r2SCAN+rVV10 predicts that MgAg3Sn [R-3m] has a magnetization M of 0.00 μB per atom.
r2SCAN+rVV10 gives BaCu2Se3 [P21/m] a calculated density of 6.02 g/cc, a ΔE vs. competing phases of 50 meV atom⁻¹, an E_coh per atom of 3.99 eV atom⁻¹ and an electronic density of states at the Fermi level N(EF) of 0.27 per eV per atom.
r2SCAN+U predicts that La5Mo2O12 [C2] has an elastic shear modulus of 51 GPa and a Young modulus of 135 GPa.
r2SCAN, against HSE06's band edges predicts that the point defect Pb(Sb) in La3Sb5O12 [I-43m] has a donor ionization energy ΔED from the conduction band edge of 3.07 eV, an acceptor transition level relative to the valence band maximum of 1.24 eV and an energy separation between the deepest defect level and the nearest band edge of 1.24 eV.
DFT (r2SCAN) gives La2NiPtO6 [P21/c] a largest atomic magnetic moment of 1.58 μB, a spontaneous magnetization of 0.00 T and an energy gain of the FM state over the most stable alternative spin configuration of -6 meV per magnetic atom.
DFT (r2SCAN) predicts that LiCu [Fd-3m] has a mean E_vac for a set of vacancies of 0.51 eV.
vdW-DF-cx gives GeAs2 [Pbam] a magnetization M of 0.00 μB per atom.
r2SCAN, against HSE06's band edges gives Ge on As's site in BeCdSi2As4 [I-4] an energy separation between the deepest defect level and the nearest band edge of 0.60 eV and a Ge acceptor level above the valence band maximum of 0.60 eV.
DFT (PBEsol) gives Y3Cu4Si4 [Immm] an elastic shear modulus of 84 GPa and a Young modulus of 205 GPa.
r2SCAN+rVV10 gives the InSn2Bi(001) surface [I-42d] a specific surface energy of 0.52 J/m2.
r2SCAN+rVV10 predicts that Y8Ge3Te4Se [R-3m] has a K0 of 69 GPa.
DFT (r2SCAN) predicts that Nd5Ta2O12 [C2/m] has a K0 of 154 GPa.
DFT (r2SCAN) predicts that CeCu3Al2 [Cmmm] has a heat of formation of -0.40 eV atom⁻¹.
DFT (r2SCAN) predicts that Hf4InC3 [P63/mmc] has a magnetization M of 0.00 μB per atom.
DFT (r2SCAN) gives the (100) surface of Cu16Al15SbSe16S16 [C2] (remark: perhaps lowered by a distortion) a specific surface energy of 1.09 J/m2.
r2SCAN+rVV10 gives LiGaSnSe4 [I-4] a K0 of 29 GPa.